Computed values

With the Bethe-Salpeter equation (on r2SCAN's bands), we obtain for OSr (P6₃/mmc) (gap: G0W0) a binding energy of the lowest singlet exciton by the Bethe-Salpeter equation of 0.522 eV, a separation of the lowest singlet from the first that isn't dark of 0.000 meV and a height of the lowest singlet exciton above the lowest triplet of 41.3 meV.
With the Bethe-Salpeter equation (on r2SCAN's bands), we obtain for MgNd₂O₆Ti (P2₁/c) a binding energy of the lowest singlet exciton by the Bethe-Salpeter equation of 1.042 eV, a height of the lowest singlet exciton above the lowest triplet of 151.2 meV, a best-polarised oscillator strength of the first bright exciton of 1.4 per nm³, a total oscillator strength of the first bright exciton of 0.46 per nm³, a separation of the lowest singlet from the first that isn't dark of 39 meV and a height of the first bright exciton above the lowest singlet of 101 meV.
With the Bethe-Salpeter equation (on r2SCAN's bands), we obtain for Cu₃IK₂O₂ (R3̄m) a binding energy of the lowest singlet exciton by the Bethe-Salpeter equation of 0.710 eV, a height of the first bright exciton above the lowest singlet of 191 meV, a separation of the lowest singlet from the first that isn't dark of 191 meV, a total oscillator strength of the first bright exciton of 1.74 per nm³, a best-polarised oscillator strength of the first bright exciton of 2.6 per nm³ and a height of the lowest singlet exciton above the lowest triplet of 288.1 meV.
With the Bethe-Salpeter equation (on r2SCAN's bands), we obtain for LiO₂Sb (Pbcn) a binding energy of the lowest singlet exciton by the Bethe-Salpeter equation of 0.944 eV, a height of the lowest singlet exciton above the lowest triplet of 592.0 meV and a separation of the lowest singlet from the first that isn't dark of 0.000 meV.
With the Bethe-Salpeter equation (on r2SCAN's bands), we obtain for (C2H6)(CH4)(HCl)2(PCl2F) (P1) (gap: G0W0) a binding energy of the lowest singlet exciton by the Bethe-Salpeter equation of 2.766 eV, a height of the first bright exciton above the lowest singlet of 0.000 meV, a separation of the lowest singlet from the first that isn't dark of 0.000 meV, a total oscillator strength of the first bright exciton of 0.40 per nm³, a best-polarised oscillator strength of the first bright exciton of 1.2 per nm³ and a height of the lowest singlet exciton above the lowest triplet of 1409.1 meV.
With the Bethe-Salpeter equation (on r2SCAN's bands), we obtain for BH₆P (R3) a binding energy of the lowest singlet exciton by the Bethe-Salpeter equation of 1.421 eV, a height of the first bright exciton above the lowest singlet of 0.000 meV, a separation of the lowest singlet from the first that isn't dark of 0.000 meV, a total oscillator strength of the first bright exciton of 1.38 per nm³, a best-polarised oscillator strength of the first bright exciton of 4.1 per nm³ and a height of the lowest singlet exciton above the lowest triplet of 576.7 meV.
With the Bethe-Salpeter equation (on r2SCAN's bands), we obtain for B₄N₂O₃ (P1) a binding energy of the lowest singlet exciton by the Bethe-Salpeter equation of 1.243 eV, a height of the first bright exciton above the lowest singlet of 0.000 meV, a separation of the lowest singlet from the first that isn't dark of 0.000 meV, a total oscillator strength of the first bright exciton of 8.02 per nm³, a best-polarised oscillator strength of the first bright exciton of 24.1 per nm³ and a height of the lowest singlet exciton above the lowest triplet of 214.1 meV.
With the Bethe-Salpeter equation (on r2SCAN's bands), we obtain for F₂₈H₈K₁₀N₂NaRhZn₆ (P1) a binding energy of the lowest singlet exciton by the Bethe-Salpeter equation of 4.368 eV, a separation of the lowest singlet from the first that isn't dark of 3858 meV and a height of the lowest singlet exciton above the lowest triplet of 573.1 meV.
With the Bethe-Salpeter equation (on r2SCAN's bands), we obtain for C14H24 (C2/m) a binding energy of the lowest singlet exciton by the Bethe-Salpeter equation of 0.996 eV, a separation of the lowest singlet from the first that isn't dark of 68 meV and a height of the lowest singlet exciton above the lowest triplet of 2351.9 meV.
Calculations on BaMg₂N₄W (I4̄2m) with the Bethe-Salpeter equation (on r2SCAN's bands) yield a binding energy of the lowest singlet exciton by the Bethe-Salpeter equation of 0.472 eV, a height of the lowest singlet exciton above the lowest triplet of 76.7 meV, a best-polarised oscillator strength of the first bright exciton of 1.1 per nm³, a total oscillator strength of the first bright exciton of 0.76 per nm³, a separation of the lowest singlet from the first that isn't dark of 0.000 meV and a separation of the first bright exciton from the lowest singlet of 0.000 meV.
With the Bethe-Salpeter equation (on r2SCAN's bands), we obtain for F₄H₂KMg₂Na (Immm) a binding energy of the lowest singlet exciton by the Bethe-Salpeter equation of 1.239 eV, a height of the first bright exciton above the lowest singlet of 118 meV, a separation of the lowest singlet from the first that isn't dark of 118 meV, a total oscillator strength of the first bright exciton of 3.45 per nm³, a best-polarised oscillator strength of the first bright exciton of 10.3 per nm³ and a height of the lowest singlet exciton above the lowest triplet of 713.8 meV.
Calculations on F₁₂O₆RhTa₃Y₂ (P3̄) with the Bethe-Salpeter equation (on r2SCAN's bands) yield a binding energy of the lowest singlet exciton by the Bethe-Salpeter equation of 4.424 eV, a height of the lowest singlet exciton above the lowest triplet of 607.1 meV and a separation of the lowest singlet from the first that isn't dark of 3924 meV.
With the Bethe-Salpeter equation (on r2SCAN's bands), we obtain for Na3NbO4 (C2/m) a binding energy of the lowest singlet exciton by the Bethe-Salpeter equation of 1.876 eV, a height of the lowest singlet exciton above the lowest triplet of 522.1 meV, a best-polarised oscillator strength of the first bright exciton of 0.5 per nm³, a total oscillator strength of the first bright exciton of 0.15 per nm³, a separation of the lowest singlet from the first that isn't dark of 102 meV and a height of the first bright exciton above the lowest singlet of 458 meV.
With the Bethe-Salpeter equation (on r2SCAN's bands), we obtain for Ca2AlVO6 (P21/c) a binding energy of the lowest singlet exciton by the Bethe-Salpeter equation of 0.788 eV, a height of the first bright exciton above the lowest singlet of 517 meV, a separation of the lowest singlet from the first that isn't dark of 387 meV and a height of the lowest singlet exciton above the lowest triplet of 229.3 meV.
With the Bethe-Salpeter equation (on r2SCAN's bands), we obtain for O₃TiZn (R3̄c) (gap: G0W0) a binding energy of the lowest singlet exciton by the Bethe-Salpeter equation of 0.394 eV, a height of the first bright exciton above the lowest singlet of 125 meV, a separation of the lowest singlet from the first that isn't dark of 125 meV and a height of the lowest singlet exciton above the lowest triplet of 24.1 meV.
With the Bethe-Salpeter equation (on r2SCAN's bands), we obtain for MoO₃ (C2/m) (gap: G0W0) a binding energy of the lowest singlet exciton by the Bethe-Salpeter equation of 1.670 eV, a height of the first bright exciton above the lowest singlet of 893 meV, a separation of the lowest singlet from the first that isn't dark of 69 meV, a total oscillator strength of the first bright exciton of 0.81 per nm³, a best-polarised oscillator strength of the first bright exciton of 2.4 per nm³ and a height of the lowest singlet exciton above the lowest triplet of 224.8 meV.